Computed values

crystal	symmetry	observed	functional	result
ZnV3O8	Iba2	-	r²SCAN+U	crystal density 3.89 g cm⁻³; energy relative to competing phases -1 meV per atom
barium lanthanum palladium arsenide (BaLaPd2As2)	P-3m1	-	DFT (r2SCAN)	crystal density 7.27 g cm⁻³; energy relative to competing phases -25 meV per atom; cohesive energy 4.58 eV/atom; electronic DOS g(EF) 0.26 per eV per atom
intermetallic NbRh8	I4/mmm	-	r²SCAN+rVV10	crystal density 12.11 g cm⁻³; energy relative to competing phases 23 meV per atom; cohesive energy 6.16 eV/atom; electronic DOS g(EF) 0.94 per eV per atom
Ho2PtBr2	R-3m	-	rev-vdW-DF2	crystal density 8.33 g cm⁻³; energy relative to competing phases 16 meV per atom; electronic DOS g(EF) 0.19 per eV per atom
Ag2GaBS4	I-4	-	r²SCAN+rVV10	crystal density 4.76 g cm⁻³; energy relative to competing phases 10 meV per atom; cohesive energy 3.98 eV/atom
scandium(III) telluride	C2/m	Sc2Te3 (phase not stated): density = 5.29 g/cm³, cohesive energy = 4.38 eV per atom (heats of formation)	r²SCAN+rVV10	crystal density 5.29 g cm⁻³; energy relative to competing phases -49 meV per atom; cohesive energy 4.63 eV/atom
Y3SbSe2	P-3m1	-	DFT (r2SCAN)	crystal density 5.85 g cm⁻³; energy relative to competing phases 11 meV per atom; cohesive energy 5.13 eV/atom; electronic DOS g(EF) 0.39 per eV per atom
zinc-blende BeS	F-43m	density = 2.36 g/cm³ (cubic, 298 K), cohesive energy = 824 kJ/mol (heats of formation)	DFT (r2SCAN)	crystal density 2.35 g cm⁻³; energy relative to competing phases -1225 meV per atom; cohesive energy 4.59 eV/atom
Sn3Sb4	R-3m	-	r²SCAN+rVV10	crystal density 6.85 g cm⁻³; energy relative to competing phases 19 meV per atom; cohesive energy 3.08 eV/atom; electronic DOS g(EF) 0.33 per eV per atom
cadmium zinc selenide (Cd2ZnSe3)	Cc	-	r²SCAN+rVV10	crystal density 5.56 g cm⁻³; energy relative to competing phases 5 meV per atom; cohesive energy 2.83 eV/atom
lithium beryllium phosphide (LiBeP)	P4/nmm	density = 1.98 g/cm³ (anti-PbFCl type)	DFT (r2SCAN)	crystal density 1.99 g cm⁻³; energy relative to competing phases -128 meV per atom; cohesive energy 3.59 eV/atom
ordered CdGeAs0.5P1.5	C2	-	DFT (r2SCAN)	crystal density 4.83 g cm⁻³; energy relative to competing phases 3 meV per atom; cohesive energy 3.03 eV/atom
CaCu5-type Cu5La	P6/mmm	-	DFT (r2SCAN)	crystal density 8.14 g cm⁻³; energy relative to competing phases -12 meV per atom; cohesive energy 4.04 eV/atom; electronic DOS g(EF) 0.63 per eV per atom
silver indium sulfide (AgIn5S8)	R-3m	AgIn5S8 (spinel, Fd-3m): density = 4.85 g/cm³ (directly measured, not X-ray)	r²SCAN+rVV10	crystal density 4.89 g cm⁻³; energy relative to competing phases 44 meV per atom; cohesive energy 3.62 eV/atom
intermetallic Nb2Fe3Ir	P63/mmc	-	DFT (r2SCAN)	crystal density 10.57 g cm⁻³; energy relative to competing phases 54 meV per atom; cohesive energy 5.87 eV/atom; electronic DOS g(EF) 0.87 per eV per atom
CuBa2Si2O7	P-421m	-	r²SCAN+U	crystal density 4.59 g cm⁻³; energy relative to competing phases 15 meV per atom